{"formula": "Zr3Ru3As2P", "sg": "P-62m", "xc": "isotropic Eliashberg theory in PBEsol", "superconducting T_c within the isotropic approximation to Eliashberg theory [K]": 9.8}
{"formula": "LiTi2TcIn2", "sg": "P4/mmm", "xc": "isotropic Eliashberg theory in PBEsol", "superconducting T_c within the isotropic approximation to Eliashberg theory [K]": 2.1}
{"formula": "Th2PoTe", "sg": "Fm-3m", "xc": "isotropic Eliashberg theory in PBEsol", "superconducting T_c within the isotropic approximation to Eliashberg theory [K]": 0.0}
{"formula": "HfZr2Zn", "sg": "P4/mmm", "xc": "isotropic Eliashberg theory in PBEsol", "superconducting T_c within the isotropic approximation to Eliashberg theory [K]": 4.2}
{"formula": "Nb4CoGe", "sg": "P4/mcc", "xc": "isotropic Eliashberg theory in r2SCAN", "superconducting T_c within the isotropic approximation to Eliashberg theory [K]": 3.9}
{"formula": "ScIr2Zn", "sg": "Fm-3m", "xc": "isotropic Eliashberg theory in PBEsol", "superconducting T_c within the isotropic approximation to Eliashberg theory [K]": 0.0}
{"formula": "BaSr2", "sg": "I4/mmm", "xc": "isotropic Eliashberg theory in PBEsol", "superconducting T_c within the isotropic approximation to Eliashberg theory [K]": 0.0}
{"formula": "MgPb2H", "sg": "P4/nmm", "xc": "isotropic Eliashberg theory in PBEsol", "superconducting T_c within the isotropic approximation to Eliashberg theory [K]": 6.1}